Calculated properties

According to B3LYP-D4/C-PCM, Si(SiH3)2(OH)-SiH3 (Si cluster model), second transition state of Si-Si bond hydrolysis in water (6 further explicit waters, in pure water, associative path; at this point: H transfer) has a silicon–silicon separation along the bond to the leaving group of 2.903 Å and a magnitude of the unstable-mode frequency of 545 cm⁻¹.

According to harmonic transition-state theory on rev-vdW-DF2, the step H2* + F* → HF* + H* on Rh(111) with a preadsorbed F coverage of 11.9 nm⁻² (supercell area of 1.01 nm²) (remark: this method missed its lab check on clean surfaces' barriers) has a lg(kf/s⁻¹) at 200 °C, site-normalised, unit coverages of 10.2, a lg(kf/s⁻¹) at 300 °C, site-normalised, unit coverages of 10.6 and a lg(kf/s⁻¹) at 400 °C, site-normalised, unit coverages of 10.8.

At the rev-vdW-DF2 level, the reaction Ni(Me-amd)2(g) + 7 CH3CH2OH(g) → Ni(s) + 7 CH2CHOH(g) + 2 N2(g) + 8 CH4(g) (Me-amd: N,N'-dimethylacetamidinate) (remark: this method missed its lab check, putting depositions too far uphill) shows a reaction energy from total electronic energies of 1.92 eV, a free energy change of the reaction at 200 °C, 1 bar of each gas of -5.05 eV, a free energy change of the reaction at 300 °C, 1 bar of each gas of -6.30 eV and a free energy change of the reaction at 400 °C, 1 bar of each gas of -7.54 eV.

According to r2SCAN, an N vacancy with added OH near the interface of Si3N4 on Si(001) (0.1 Å into the Si from interface 1) (remark: one site in one model; the passivant doesn't stay bonded at the defect; this method missed its lab check) has a Si–H bond length in charge state 0 of 1.488 Å, a harmonic Si-H stretch frequency at charge 0 of 2163 cm⁻¹, an anharmonic Si–H stretch-mode frequency at charge state 0 of 2088 cm⁻¹, a harmonic ω(Si-D) at charge state 0 of 1556 cm⁻¹ and an anharmonic Si–D stretching-mode wavenumber (q = 0) of 1518 cm⁻¹.

At the r2SCAN + transition-state theory level, H_i in a-In-Sn-Zn-O (In:Sn:Zn = 4:1:1) (N = 150 atoms, sample 3) (remark: a learned potential made the glass; not checked against measurements) shows an isotope ratio of diffusion coefficients DH/DD at T = 100 °C of 2.4, an isotope ratio of diffusion coefficients DH/DD at T = 200 °C of 1.7, an isotope ratio of diffusion coefficients DH/DD at T = 300 °C of 1.4 and an isotope ratio of diffusion coefficients DH/DD at T = 400 °C of 1.2.

At the r2SCAN+rVV10 level, Ti(NMe2)4 adsorbed on bare θ-TaN(0001), ending in Ta (coverage 1.12 per nm², intact) (remark: the program warned about an electronic state; the surface is metastable, as it has a lower form; at best metastable, as a reacted form is lower in r2SCAN+rVV10) shows a shortest N-Ta bond length between adsorbate and surface of 2.27 Å, a maximum change in Ti–N bond length upon adsorption of 0.188 Å, a maximum change in C–N bond length upon adsorption of 0.021 Å and a maximum change in C–H bond length upon adsorption of 0.021 Å.

According to r2SCAN, Ir interstitial in a-HfAl2O5 (in the +2 charge state, mean over the most stable site of each cell) (remark: this method missed its lab check; a learned potential made the glass) has a distance between Ir and the closest atom of 1.96 Å.

According to rev-vdW-DF2, the reaction HCOOH* + I* → HCOO* + HI* on Mo(110) precovered with 5.3 I per nm² (1.12 nm² cell) (remark: not checked against measurements; the layer rearranges into a higher form than its reference, and a lower one may exist) has a ΔEr (each adsorbed species calculated separately) of 0.69 eV.

According to LAK on r2SCAN geometries, an O atom (bonded to 1 Ga and 2 Zn; to 1 In, 1 Ga and 2 Zn without the defect; 3.56 Å from the defect) at an O vacancy holding one H (charge -1; as H on metal; the missing O was bonded to 2 In and 1 Zn; nearest metals In at 1.8 Å, In at 1.9 Å, Zn at 2.2 Å, Ga at 2.8 Å and Ga at 3.0 Å) in amorphous InGaZnO4 (remark: such values missed their lab check; a learned potential made the glass; the structure isn't a minimum in HSE06; it may ionize in a larger cell; metals trap two of the electrons, and in HSE06 such forms are almost never as stable as charge +1; the sign means little, as η is near 1) has a nuclear quadrupole coupling constant C_Q of ¹⁷O of 3.16 MHz.

At the r2SCAN+rVV10 on rescaled rev-vdW-DF2 geometries level, diffusion of subsurface O toward the Al-terminated Al3Ta(110) surface (1.4 O atoms/nm², from the lowest-energy site at a depth of 2.15–5 Å to the lowest-energy site within 2.15 Å below the surface) (remark: not checked against measurements; not the effective barrier, as the route passes a lower minimum that would trap the atom) shows an energy of the saddle point relative to the starting site, without zero-point energy of 0.58 eV.

At the rev-vdW-DF2//r2SCAN+rVV10 level, the etch step (*F)(*PF)GaF2 → the surface without it + GaF3(g) (GaF3 leaving; once the site has reacted with 3 F2) on pristine GaP(110) surface (1.25 nm² supercell) (remark: not checked against measurements; it's only for a move to another site; the saddle may be that of another motion) shows a barrier height of 0.57 eV, a transition-state energy relative to the adsorbed products of 0.62 eV and an overall activation energy with desorption included, taken as the largest climb from any state to a later one of 1.62 eV.

According to LAK on r2SCAN geometries, In-doped 3C-SiC (F-43m) with 6.25% of the C sites substituted (3.0×10²¹ cm⁻³) (periodically repeated neutral dopants, lattice constants fixed at the undoped r2SCAN values, no SOC) (remark: not checked against measurements; the valence band edge is ill-defined) has a computed first moment of the minority-spin In p-derived in-gap band, measured from the VBM of 1.67 eV, a computed bottom of the minority-spin In p level in the gap above the valence band edge of 1.18 eV, a computed E_top of the minority-spin In p gap level − E_VBM of 2.12 eV, a percent occupancy of the minority-spin In p level in the forbidden gap of 66 % and a fraction of the minority-spin In p in-gap state localized on In of 31 %.

According to r2SCAN on HSE06 geometries, a complex of a Si-for-B substitution and the B vacancy (SiB–VB) in zinc-blende boron nitride (charge 0, spin 1, about Cs symmetry, nucleus: N with 3 B at 1.50 to 1.52 Å, 2.8 Å from the atom with the most spin, mean of 2 alike) has a ¹⁴N NQCC of 0.72 MHz and a N↑ − N↓ in the atom's Voronoi cell of 0.438 electrons.

At the HSE06 (partly with r2SCAN force constants) + T-matrix and Boltzmann transport level, Pd on Si's site in 4H-SiC in P63mc (4H polytype, hexagonal (h) Si site, charge +2, no free-carrier scattering, averaged over directions) (remark: the same calculation in r2SCAN missed its lab check on dopants that give free carriers; the defect's scattering is probably a little low; rough, as it's largely extrapolated to long waves; from a small supercell, whose images affect the defect strongly) shows a lattice thermal conductivity at 300 K for a defect concentration of 1 × 10²¹ cm⁻³ of 57.7 W/(m K).

At the harmonic transition-state theory on r2SCAN+rVV10//rev-vdW-DF2 level, Ir(CH2CHCH)(ads) → Ir(ads) + CH2CHCH(ads) on IrAl(110), mixed Al/Ir termination, Al(CH3) precoverage 5.9 nm⁻² (supercell area of 1.02 nm²) (remark: the same calculation in rev-vdW-DF2 missed its lab check on clean surfaces' barriers; the layer rearranges into a higher form than its reference, and a lower one may exist; an adsorbed state may be short-lived; the saddle is mainly another motion than the bond's breaking) shows a log10 k_fwd (s⁻¹) at 200 °C of -9.4, a log10 k_fwd (s⁻¹) at 300 °C of -5.3 and a log10 k_fwd (s⁻¹) at 400 °C of -2.4.

At the r2SCAN level, a Ga interstitial (Ga_i) in tetragonal iridium oxide in P4_2/mnm, No. 136 (remark: not checked against measurements) shows a dissolution energy of Ga, referenced to bulk Ga of 1.84 eV.

According to HSE06 on r2SCAN geometries, La_i in a-SiN:H ([H] = 20 at.%) (q = +1, mean over supercells) (remark: not checked against measurements; the glass is a bond-switching model; a lower path may be missing; the guest binds to a flaw of the glass in some cells) has an overall barrier to travel 10 Å from the most stable position of 4.58 eV.

At the r2SCAN on HSE06 geometries level, a complex of an In-for-Sn substitution and a N-for-O substitution (InSn–NO) in rutile tin dioxide in P4_2/mnm, No. 136 (+3 charge state, S = 1/2, symmetry close to C1) shows a total spin population on the In atoms of 0.02 electrons, a total spin population on the N atoms of 0.59 electrons, a total spin population on the O atoms of 0.37 electrons and a total spin population on the Sn atoms of 0.02 electrons.

According to HSE06, a complex of a Hf-for-La substitution and a Zr-for-La substitution (HfLa–ZrLa) in hexagonal lanthanum oxide (charge +1, spin 1/2, about Cs symmetry, nucleus: La with 7 O at 2.39 to 2.83 Å, 5.09 Å from the atom with the most spin) (remark: this charge is never the stable one; the isotropic part lacks core polarization) has a smallest-magnitude principal value of the ¹³⁹La hyperfine tensor of -6.05 MHz, a middle eigenvalue of the ¹³⁹La hyperfine interaction tensor (ordered by absolute value) of -12.2 MHz and a largest-magnitude principal value of the HFC tensor A(¹³⁹La) of -13.6 MHz.

According to rev-vdW-DF2, atomic Cl adsorbed on Si-terminated tetragonal MoSi2(112) precovered with 3.6 (Cp) per nm² (1.65 nm² cell) (remark: the search may have missed a lower arrangement of the layer) has a minimum adsorbate–surface Cl–Si distance of 2.14 Å.

At the optB88-vdW//rev-vdW-DF2 level, the decomposition of SiHCl3* to SiCl3* + H* over Ni/Si-terminated NiSi(111) in the presence of preadsorbed atomic chlorine (6.9 atoms/nm²) (supercell area of 1.16 nm²) (remark: the same calculation in rev-vdW-DF2 missed its lab check on clean surfaces' barriers; the barrier may be too high, as the path starts above the reactants' lowest state; the layer rearranges into a higher form than its reference, and a lower one may exist) shows an ETS − EIS, with the adsorbed reactant as initial state of 1.21 eV and a transition-state energy relative to the gas-phase reactant of 0.69 eV.

At the binary-encounter-Bethe (BEB) theory on G0W0 levels//ωB97X-D3(BJ) level, gaseous LaMeCl2 (name: dichloro(methyl)lanthanum) (remark: not checked against measurements) shows a total electron impact ionisation cross-section at 70 eV of 16.6 Å², a total electron impact ionisation cross-section at 100 eV of 15.7 Å², a total electron impact ionisation cross-section at 200 eV of 12.0 Å², a total electron impact ionisation cross-section at 500 eV of 6.78 Å² and a total electron impact ionisation cross-section at 1000 eV of 4.05 Å².

According to HSE06, a B interstitial (B_i) in alpha-bismuth selenide has a distance between B and its nearest neighbor Se in the +3 charge state of 2.06 Å and a distance between B and its nearest neighbor Se in the +1 charge state of 2.08 Å.

At the PBEsol level, the 16-formula-unit anatase TiO2 cell containing 1 Dy_Ti and 1 F_O (cell relaxed to zero stress, most favorable configuration found, in space group Pm) (remark: not checked against measurements; functionals give different space groups) shows a lowest optical phonon frequency at q = 0 (48-atom cell, no non-analytic correction) of 54 cm⁻¹ and a highest optic-mode wavenumber at the Brillouin-zone centre (cell of 48 atoms, LO–TO splitting omitted) of 824 cm⁻¹.